DFT results

LAK with a full core hole on r2SCAN geometries predicts that an O atom (neighbours Ga at 1.89 Å (which has 4 O), Ga at 1.90 Å (4 O), In at 2.15 Å (5 O)) in low-density amorphous InGaZnO4 (4.75 g/cm³) (quenched, defect-free, sample ID 2, 1 eV broadening applied, energy calibrant: measured ZnO peak) (remark: such values missed their lab check; a learned potential made the glass) has an O K-edge absorption onset at a cross section of 0.25 Mb of 531.94 eV, an O K-edge XAS centroid (528–548 eV) of 538.41 eV, an O K-edge XAS peak position (1st of 3 peaks) of 533.3 eV, an O K-edge XAS peak position (peak 2 of 3) of 535.7 eV and a hν at O K-edge XAS peak 3 of 3 of 538.5 eV.